* O₈Tc₂Y [P3̄m1, no. 164]: r2SCAN+rVV10 formation enthalpy -2.04 eV/atom
* K4TlI5 [I4/m]: r2SCAN+rVV10 formation enthalpy -1.50 eV/atom